First-principles data

NiPd5Cd2 [I4/mmm] was studied in PBEsol+SOC, where its magnetic moment equals 0.13 μB/atom.

Within DFT-LDA, CoNi4Cu3 [P2/m] is found to have a magnetic moment of 0.37 μB/atom.